Computed values

## a-InGaZnO4 at a low density of 5.24 g/cm³, O atom (neighbours Zn at 1.94 Å (which has 4 O), Ga at 1.95 Å (5 O), Zn at 2.04 Å (4 O), In at 2.17 Å (5 O)), defect-free, quenched sample 2, 1 eV broadening, energy scale calibrated to ZnO's measured peak
LAK with a full core hole on r2SCAN geometries results
remark: not checked against measurements; a learned potential made the glass
O K-edge XAS peak cross-section (1st of 2 peaks): 0.94 Mb
σ_peak (O K-edge, 2nd of 2 peaks): 0.98 Mb